Calculated properties

Ca4Zr3TiO12 (I4mm); r²SCAN+rVV10; density ρ 4.14 g/cc; E_hull (compound itself excluded from the hull) 135 meV per atom; atomisation energy per atom 6.78 eV/atom
tantalum(III) nitride (P-62m); DFT-r2SCAN; density ρ 14.25 g/cc; E_hull (compound itself excluded from the hull) -106 meV per atom; atomisation energy per atom 7.69 eV/atom; DOS(EF) 0.08 per eV per atom; vs expt.: density 14.1 g/cm³ (hexagonal, directly measured, not X-ray density), cohesive energy 7.8 eV per atom (hexagonal, atomization enthalpy at 298 K, thermochemical cycle)
BiTeSe (P21/c); DFT-r2SCAN; density ρ 7.11 g/cc; E_hull (compound itself excluded from the hull) 105 meV per atom; atomisation energy per atom 2.57 eV/atom
Mn-Pd-Cu compound MnPd3Cu4 (Pmm2); DFT-r2SCAN; density ρ 9.86 g/cc; E_hull (compound itself excluded from the hull) 36 meV per atom; atomisation energy per atom 4.09 eV/atom; DOS(EF) 0.36 per eV per atom
Zn24V15SbO64 (Cm); DFT-r2SCAN; density ρ 4.99 g/cc; E_hull (compound itself excluded from the hull) 12 meV per atom; atomisation energy per atom 4.89 eV/atom
Mg18Zn8MnO27 (magnesium zinc manganese oxide) (R-3m); DFT-r2SCAN; density ρ 4.69 g/cc; E_hull (compound itself excluded from the hull) 35 meV per atom; atomisation energy per atom 4.77 eV/atom
BaSr2V2O8 (barium strontium vanadium oxide) (R-3m); r²SCAN+U; density ρ 4.77 g/cc; E_hull (compound itself excluded from the hull) 0 meV per atom
Zr-Cu compound Zr4Cu3 (I4/mmm); DFT-r2SCAN; density ρ 7.25 g/cc; E_hull (compound itself excluded from the hull) 30 meV per atom; atomisation energy per atom 5.04 eV/atom; DOS(EF) 0.65 per eV per atom
Sc5ZrN4 (scandium zirconium nitride) (C2/m); DFT-r2SCAN; density ρ 4.38 g/cc; E_hull (compound itself excluded from the hull) 69 meV per atom; atomisation energy per atom 6.19 eV/atom; DOS(EF) 0.39 per eV per atom
CaCrP2O7 (P-1); r²SCAN+U; density ρ 3.37 g/cc; E_hull (compound itself excluded from the hull) 15 meV per atom
PbCu2SiS4 (P3221); DFT-r2SCAN; density ρ 5.09 g/cc; E_hull (compound itself excluded from the hull) 17 meV per atom; atomisation energy per atom 3.97 eV/atom; vs expt.: PbCu2SiS4 (α, trigonal): density 5.0664 g/cm³ (calculated from X-ray cell)
1T-moly disulfide (P-3m1); r²SCAN+D4; density ρ 4.93 g/cc; E_hull (compound itself excluded from the hull) 294 meV per atom; DOS(EF) 0.36 per eV per atom; vs expt.: MoS2 (molybdenite, P63/mmc): density 4.9982 g/cm³ (299 K, X-ray diffraction)
Sr2ZnGe2O7 (P-421m); DFT-r2SCAN; density ρ 4.65 g/cc; E_hull (compound itself excluded from the hull) -19 meV per atom; atomisation energy per atom 5.09 eV/atom
Sc-Zn-Al compound Sc2Zn3Al3 (Pmmm); r²SCAN+rVV10; density ρ 4.61 g/cc; E_hull (compound itself excluded from the hull) 28 meV per atom; atomisation energy per atom 3.49 eV/atom; DOS(EF) 0.41 per eV per atom
Sr2Rh4SnSb3 (strontium rhodium tin antimonide) (P-4m2); DFT-r2SCAN; density ρ 8.07 g/cc; E_hull (compound itself excluded from the hull) -4 meV per atom; atomisation energy per atom 4.40 eV/atom; DOS(EF) 0.55 per eV per atom
Na4Hf2Si3O12 (R-3c); DFT-r2SCAN; density ρ 4.51 g/cc; E_hull (compound itself excluded from the hull) 0 meV per atom; atomisation energy per atom 6.11 eV/atom